Calculated properties

1. amorphous InGaZnO4 (cooled at 3 K/ps), O atom (bonded to 1 In and 3 Ga; 3.10 Å from the defect) at an O vacancy (charge 0; the missing O was bonded to 3 In and 1 Zn; nearest metals In at 1.4 Å, In at 2.0 Å, In at 2.7 Å, Zn at 2.7 Å and Ga at 3.1 Å): r²SCAN (remark: such values missed their lab check; a learned potential made the glass; it may ionize in a larger cell) ¹⁷O quadrupolar coupling constant C_Q 2.67 MHz, quadrupole asymmetry parameter η 0.79